Relaxed structures from a DFT study of Ga on Zn's site next to N on O's site in ZnO (P63mc)

They can include metastable forms, forms that only their symmetry keeps from distorting, and reference structures, such as a clean host or a free molecule. Many lattices were held, and may come from another functional. Learned potentials proposed many of the starting structures, and made any amorphous part.

A supercell with the defect (1 Ga, 1 N, 69 O and 69 Zn atoms, charge +1, net moment 1 μB), relaxed in HSE06:
140
Lattice="0 11.2078 -5.2115 8.0885 -8.4059 -5.2115 -8.0885 -8.4059 -5.2115" pbc="T T T"
O 0.002 -9.347 -13.655
O 0.006 -3.75 -13.703
Zn -0.023 -7.494 -13.021
Zn -1.616 -4.667 -13.041
Zn 1.621 -4.657 -13.044
Zn -3.229 -1.869 -13.035
Zn 0.004 -1.878 -13.044
Zn 3.235 -1.874 -13.039
O -0.006 -13.075 -11.061
O 0.011 -7.472 -11.063
O 3.224 -7.473 -11.063
O -1.608 -4.668 -11.066
O 1.618 -4.684 -11.083
O -3.233 -1.859 -11.054
O 0.004 -1.878 -11.064
O 3.232 -1.876 -11.06
O -1.618 -10.27 -11.047
O 1.618 -10.281 -11.049
O -3.227 -7.47 -11.046
O -1.63 0.926 -11.05
O 1.618 0.925 -11.049
O 4.867 0.927 -11.049
O -4.933 0.952 -11.008
Zn -0.03 -14.947 -10.477
Zn 1.62 -12.152 -10.427
Zn -1.621 -12.139 -10.426
Zn 0.004 -9.344 -10.421
Zn -1.607 -6.532 -10.43
Zn 1.617 -6.537 -10.411
Zn -3.222 -3.735 -10.432
Zn 0.008 -3.739 -10.424
Zn 3.228 -3.739 -10.424
Zn -4.849 -0.977 -10.412
Zn -1.604 -0.944 -10.422
Zn 1.617 -0.941 -10.42
Zn 4.84 -0.942 -10.419
Ga -6.47 1.843 -10.419
Zn -3.216 1.879 -10.422
Zn 0.001 1.86 -10.423
Zn 3.234 1.86 -10.422
Zn 6.454 1.878 -10.422
O 1.619 -12.149 -8.45
O -1.607 -6.533 -8.453
O 4.839 -6.533 -8.453
O -6.47 -3.739 -8.45
O -3.225 -3.733 -8.453
O 6.46 -3.731 -8.453
O -6.471 1.84 -8.543
O -3.243 1.865 -8.452
O 6.479 1.864 -8.452
O -4.852 4.66 -8.477
O -1.614 -12.147 -8.448
O -3.237 -9.343 -8.429
O 0.002 -9.341 -8.444
O 3.234 -9.341 -8.444
O -4.846 -6.532 -8.435
O 1.617 -6.533 -8.442
O 0.007 -3.731 -8.447
O 3.228 -3.731 -8.446
O -4.854 -0.941 -8.445
O -1.613 -0.936 -8.442
O 1.617 -0.932 -8.437
O 4.849 -0.934 -8.44
O -0.001 1.865 -8.44
O 3.237 1.865 -8.44
O -1.615 4.673 -8.445
O 1.619 4.671 -8.442
O 4.855 4.672 -8.446
Zn -4.844 -10.273 -7.83
Zn -1.607 -10.281 -7.82
Zn 1.618 -10.282 -7.817
Zn 4.843 -10.28 -7.819
Zn -3.212 -7.468 -7.825
Zn 0.004 -7.475 -7.814
Zn 3.229 -7.475 -7.814
Zn -1.608 -4.667 -7.819
Zn 1.618 -4.668 -7.807
Zn 4.843 -4.667 -7.82
Zn -4.842 -4.649 -7.821
Zn -6.47 -1.878 -7.809
Zn -3.225 -1.872 -7.814
Zn 0.004 -1.868 -7.807
Zn 3.231 -1.867 -7.807
Zn 6.461 -1.87 -7.813
Zn -4.829 0.912 -7.809
Zn -1.616 0.931 -7.819
Zn 1.618 0.935 -7.81
Zn 4.852 0.932 -7.816
Zn -3.231 3.739 -7.826
Zn 0.001 3.736 -7.823
Zn 3.237 3.735 -7.821
Zn -1.622 6.538 -7.822
Zn 1.619 6.531 -7.821
O 6.438 -7.479 -5.851
O -3.244 3.738 -5.85
N -6.467 -7.554 -5.762
O -3.201 -7.478 -5.849
O 0.007 -7.481 -5.837
O 3.23 -7.481 -5.837
O -4.844 -4.672 -5.845
O -1.61 -4.665 -5.839
O 1.618 -4.669 -5.827
O 4.848 -4.665 -5.839
O -3.235 -1.865 -5.837
O 0.005 -1.86 -5.818
O 3.23 -1.86 -5.817
O -1.628 0.934 -5.837
O 1.617 0.942 -5.815
O -0.006 3.743 -5.841
O 3.243 3.741 -5.839
O -1.619 6.549 -5.841
O 1.619 6.536 -5.84
O 0.082 9.357 -5.795
Zn -4.824 -6.546 -5.253
Zn -1.596 -6.53 -5.213
Zn 1.618 -6.542 -5.212
Zn 4.832 -6.531 -5.214
Zn -3.231 -3.734 -5.213
Zn 0.002 -3.734 -5.206
Zn 3.235 -3.735 -5.207
Zn -4.857 -0.938 -5.209
Zn -1.623 -0.933 -5.208
Zn 1.618 -0.926 -5.206
Zn 4.859 -0.932 -5.207
Zn -3.247 1.873 -5.218
Zn -0.018 1.879 -5.23
Zn 3.25 1.877 -5.224
Zn -1.63 4.672 -5.22
Zn 1.619 4.66 -5.218
Zn -0.002 7.429 -5.2
O -3.236 -3.739 -3.235
O 0.004 -3.724 -3.217
O 3.234 -3.724 -3.217
O -1.615 -0.937 -3.218
O 1.617 -0.899 -3.177
O -0.017 1.879 -3.232
Zn 1.609 0.987 -2.699
Zn -0.009 -1.867 -2.617
Zn -1.644 0.937 -2.616
Zn -0.011 3.76 -2.614
